formula	symmetry	case	theory	remark	result
gas-phase formation of Hf(CH3O)2Cl2 and HCl from Hf(CH3O)Cl3 and CH3OH by protonolysis	-	-	ωB97M-V//ωB97X-D3(BJ)	this method missed its lab check on transition metals' reaction enthalpies	reaction enthalpy at 298 K 9.0 kJ/mol; Gibbs energy of reaction at 100 °C and 1 bar 13.7 kJ/mol; Gibbs energy of reaction at 200 °C and 1 bar 15.5 kJ/mol; Gibbs energy of reaction at 300 °C and 1 bar 17.3 kJ/mol; Gibbs energy of reaction at 400 °C and 1 bar 19.1 kJ/mol
sapphire (Al2O3)	-	complex formed by Y incorporated on the Al sublattice and C incorporated on the O sublattice (YAl–CO), charge +3, spin 1/2, about C1 symmetry, nucleus: O with 4 Al at 1.84 to 2.00 Å, 2.57 Å from the atom with the most spin	DD-PBE0 on HSE06 geometries	-	isotropic ¹⁷O hyperfine coupling a -9.92 MHz; axial ¹⁷O hyperfine coupling b (A∥ = a + 2b) -5.36 MHz; quadrupole coupling eQVzz/h of ¹⁷O 2.85 MHz; net spin on the atom (in its Voronoi cell) 0.029 electrons
heterostructure of monolayer GaS on polar monolayer CuBiP2S6	-	√3×√3/1×1 supercell, twist angle 30°, polar layer strained to match, its polarization pointing toward GaS, which is on its Cu side	HSE06 on r²SCAN+rVV10 geometries	not checked against measurements	conduction band offset (GaS's edge minus the polar layer's) -0.090 eV; conduction band edge of GaS relative to the vacuum below the polar layer -3.916 eV
a-In–Ga–Zn–O with cation ratio In:Ga:Zn = 5:1:6	-	O atom (bonded to 1 In and 2 Zn; to 2 In and 2 Zn without the defect; 3.73 Å from the defect) at interstitial H (charge +1; as a hydroxyl; nearest metals In at 2.6 Å, In at 2.6 Å, Zn at 2.7 Å, Zn at 2.7 Å and In at 3.0 Å)	DFT (r2SCAN)	not checked against measurements; a learned potential made the glass; without the cell's charged background, about 0.2 eV higher per unit of positive charge; with the core hole its sign may differ	initial-state O 1s binding-energy shift (relative to its element's mean in the defect-free film) -0.29 eV; initial-state O 1s binding-energy shift (relative to the same atom without the defect) -0.02 eV
Si-Si bond-breaking attack of OH⁻(aq) on the Si(SiH3)2(OH)-SiH3 cluster model of silicon	-	plus 2 explicit H2O, etchant conc. 1 M, proceeding associatively	ωB97M-V/C-PCM//B3LYP-D4	this method missed its lab check; the change with temperature is unreliable	log10 of the Eyring rate per bond in s⁻¹ (80 °C, 1 mol/L of etchant) 4.5
clean Co(0001) surface	-	C atom (bonded to H, 2 C and Hf; one of 10 alike) of intact adsorbed HfCp2Cl2, adsorbate coverage of 1.19 per nm²	PBEsol ΔSCF on r²SCAN+rVV10 geometries	its lab check passed, but had no case like this; the hole is probably overscreened in this small cell; a charge-transfer final state, so the main line may lie higher	core-level C 1s binding energy (from the Fermi level, calibrated to one measured line) 285.08 eV
a single Mg adatom on bare InP(110)	-	-	transition-state theory on r²SCAN+rVV10	this method missed its lab check on barriers; the adatom is metastable, as it's lower once it enters or rearranges the surface; the program warned about an electronic state	rate per path of hopping in the second easiest direction (25 °C) 2.4e-09 s⁻¹; rate per path of hopping in the second easiest direction (100 °C) 4.9e-05 s⁻¹; rate per path of hopping in the second easiest direction (250 °C) 4.0 s⁻¹; rate per path of hopping in the second easiest direction (400 °C) 2100 s⁻¹
Ti	P63/mmc	free-standing 0.76 nm thick (10-10) film, 6 atomic layers, both faces Ti-terminated and cut 0.85 Å above the next layer	DFT (r2SCAN)	the relaxation wasn't fully converged; magnetic here, unlike the bulk, perhaps spuriously	relaxed interlayer spacing (layers 1 and 2 from the top) 0.835 Å; relaxed interlayer spacing (layers 2 and 3 from the top) 1.606 Å; relaxed interlayer spacing (layers 3 and 4 from the top) 0.873 Å